Task: estimate the HISS result for the (001) facet of monoclinic gadolinium disulfide (GdS2) (P21/c) (thickness t = 15.5 Å).
Answer: valence band maximum below the vacuum level 5.68 eV

Q: What does HSE06 give for a 2D slab of CoSb2O3Br2 (remark: not the ground state)?
A: The calculated widest gap in the density of states around EF is 3.570 eV, the calculated E_gap (HOMO-LUMO) is 3.570 eV and the largest local spin magnetic moment μ_spin is 2.627 Bohr magnetons.

Q: What does HSEsol+SOC give for hexagonal AgAu2Y3Cd3 (P-62m)?
A: The calculated bandgap energy is 0.00 eV.

Task: estimate the LDA result for tetragonal ZnScMg2 (P4mm).
Answer: electronic DOS in a window of about ±0.4 eV centered on the Fermi energy 0.680 states/eV per atom

Task: estimate the PBEsol result for the (100) surface of TaNb2O6 (P42/mnm) (9.8 Å film).
Answer: E_vac − E_CBM 4.76 eV

Task: estimate the SG4 result for orthorhombic AlAg2SrSe4(001) surface (I222) (thickness t = 3.9 Å).
Answer: vacuum work function 5.32 eV

Q: What does r2SCAN give for tetragonal GaAgCa2Se4 (I-42m)?
A: The elastic constant C33 is 52.54 GPa, the elastic constant C44 is 3.34 GPa, the ν_VRH is 0.437, the polycrystalline longitudinal sound velocity is 3.529 km s⁻¹, the polycrystalline transverse sound velocity is 1.178 km s⁻¹ and the elastic-constant Debye temperature TD is 128.4 K.

Task: estimate the LDA result for Se substituting for Sb in BaMg2Sb2 (C2/c) (1 in 16) (remark: doubtful).
Answer: total magnetization of the cell 0.096 Bohr magnetons and largest local spin magnetic moment μ_spin 0.012 Bohr magnetons

Task: estimate the LDA result for Re substituting for Ti in rock-salt TiC (Fm-3m) (12.5% Re).
Answer: electronic DOS in a window of about ±0.4 eV centered on the Fermi energy 0.333 states/eV per atom

Task: estimate the r2SCAN result for the (010) facet of orthorhombic chromium diarsenide (CrAs2) (Cmc21) (thickness t = 22.7 Å).
Answer: average nearest-neighbor distance 2.439 Å, height difference between the highest and lowest nuclei in the film 21.89 Å and shortest interatomic distance 2.403 Å

Task: estimate the SOGGA result for the (001) surface of In2Se (Cmcm) (9.0 Å film).
Answer: electronic DOS in a window of about ±0.2 eV centered on the Fermi energy 0.361 states/eV per atom

Q: What does AM05 give for triclinic Bi2Cs2O5 (P1)?
A: The calculated bandgap energy is 0.97 eV.